First-principles data

At the SevenNet-0 (machine-learned potential) level, a (101)-oriented LaOBr surface in No. 129 (film thickness 14.3 Å) shows a surface energy σ of 0.59 J/m^2.
At the vdW-DF-cx level, a (101)-oriented Ir4Cu surface in No. 87 (film thickness 12.8 Å) (remark: doubtful: it includes the strain energy of another functional's geometry) shows a surface energy σ of 3.72 J/m^2.
According to optB86b-vdW, a (100)-oriented Mg2TaN3 surface in No. 36 (film thickness 10.1 Å) (remark: doubtful: it includes the strain energy of another functional's geometry) has a surface energy σ of 1.44 J/m^2.
According to r2SCAN, the (010) surface of YPt2In in P21/m (8.7 Å film) has a surface energy σ of 1.39 J/m^2.
At the PET-OMat-S (machine-learned potential) level, a (010)-oriented CaTi2N3 surface in No. 71 (film thickness 4.1 Å) shows a surface energy σ of 1.16 J/m^2.
According to optB88-vdW, a (101)-oriented Nb3Pd2 surface in No. 139 (film thickness 11.0 Å) (remark: doubtful: it includes the strain energy of another functional's geometry) has a surface energy σ of 2.41 J/m^2.
At the HSE06 level, the (110) surface of Sr3CaS4 in P4/mmm (8.8 Å film) shows a surface energy σ of 0.40 J/m^2.
According to r2SCAN, a (010)-oriented HfTiNiSi3 surface in No. 38 (film thickness 5.6 Å) (remark: doubtful: it includes the strain energy of another functional's geometry) has a surface energy σ of 1.97 J/m^2.
At the HSE06 level, the (110) surface of Fe2NiGa in F-43m (6.0 Å film) (remark: doubtful: it includes the strain energy of another functional's geometry) shows a surface energy σ of 1.50 J/m^2.
At the LDA level, a (100)-oriented SrMgSn surface in No. 62 (film thickness 12.1 Å) (remark: doubtful: it includes the strain energy of another functional's geometry) shows a surface energy σ of 1.04 J/m^2.
At the r2SCAN level, the (100) surface of Cs2SbOF5 in I4mm (12.6 Å film) shows a surface energy σ of 0.13 J/m^2.
According to HISS, the (11-20) surface of Pd2NiGe4 in R-3m (9.6 Å film) (remark: doubtful: it includes the strain energy of another functional's geometry) has a surface energy σ of 1.01 J/m^2.